Computed values

the gas-phase dissociation WCl4(NH2)⁻ → WCl3(NH2) + Cl⁻
functional: ωB97M-V//ωB97X-D3(BJ)
remark: not checked against measurements
energy of dissociation at 0 K: 2.79 eV

clean copper (111) surface, reaction HfCp(NMe2)3 → Hf(C5H5)(NMe2)2* + NMe2* (HfCp(NMe2)3 = (cyclopentadienyl)tris(dimethylamido)hafnium) at a full inhibitor layer of butylphosphonic acid (bound by BuPO3H2 → PC4H10O3* + ½ H2; 5.4 per nm²), in-plane cell area 1.48 nm², pressure of the gas 10 Pa
functional: transition-state theory on rev-vdW-DF2//r²SCAN+rVV10
remark: not checked against measurements; a surface atom is drawn up, over an unknown barrier; from a constrained structure, not a true saddle; its electronic state is in doubt; the inhibitors move aside, over an unknown barrier; with estimated vibrations
log10 of the forward rate constant from the adsorbed state (s⁻¹) at 250 °C: -23.8

WSi2 (space group I4/mmm), C11b crystal, stretched in the [100] direction, cell otherwise free to relax
functional: PBEsol
remark: past the first instability in r2SCAN
true tensile stress at 14.2% strain: 36.2 GPa
true tensile stress at 15% strain: 35.8 GPa
true tensile stress at 15.6% strain: 35.4 GPa
true tensile stress at 16.2% strain: 34.2 GPa
true tensile stress at 17.5% strain: 31.6 GPa

the reaction cyclo[C(CH3)(SiI)CHCHCHCH]* → cyclo[C(CH3)(Si)CHCHCHCH]* + I* on Si-terminated PtSi(011) (axes b < a < c)
functional: harmonic transition-state theory on rev-vdW-DF2
remark: this method missed its lab check on barriers; the saddle has no imaginary mode on a rigid slab
log10(k1/s⁻¹), forward step, T = 200 °C: 11.9
log10(k1/s⁻¹), forward step, T = 300 °C: 12.0
log10(k1/s⁻¹), forward step, T = 400 °C: 12.0
300 °C reverse rate constant per site at unit coverages, log10(k/s⁻¹): 8.7

3.0×10²¹ cm⁻³ In-doped SiC (polytype 4H, P63mc, C-site dopant fraction 6.25%), r2SCAN cell dimensions of the dopant-free crystal, periodic neutral dopants, h site 4-fold coordinated by Si, local point group 3m, spin-orbit effects excluded
functional: LAK on r²SCAN geometries
remark: not checked against measurements; another form is close in energy, and other methods may prefer it
band velocity relative to the undoped band's (corrected for the array's band folding, valence band, at the level that one hole per dopant would reach): 0.73
fraction of spectral weight preserved in the unfolded valence band at the energy that one hole per impurity atom would reach: 64 %
share of the band on In (valence band, at the level that one hole per dopant would reach): 0.3 %
share of the band on the replaced atom before doping (valence band, at the level that one hole per dopant would reach): 4.6 %

gas-phase reaction BH2OCH(CH2N(CH3)2)(CH3) → BH2OCHCH2N(CH3)2 + CH3
functional: a collision-limit estimate on ωB97M(2)//PBE0-D3(BJ) with Lindemann falloff
remark: not checked against measurements
log10 of an upper bound on the rate constant in s⁻¹ at 300 °C, in 100 Pa of N2: -12.7

gaseous Ga(SiH3)3, name: tris(silyl)gallium
functional: ωB97M-V//ωB97X-D3(BJ)
cation relaxation energy (E_relaxed − E_neutral geometry): -0.89 eV
anion energy change on optimisation from the neutral molecule's geometry: -0.27 eV

reaction iPr-dad* → 2 CH3CH(CH3)NCH* on Al/Co-terminated CoAl(110), iPr-dad: 1,4-diisopropyl-1,4-diazabutadiene
functional: RPBE//rev-vdW-DF2
remark: not checked against measurements
reaction energy for separately adsorbed reactants and products: -0.71 eV